DFT results

CsAs4O6Br (space group #191) / optB86b-vdW / density: 4.36 g/cm³ / energy above competing phases: -38 meV/atom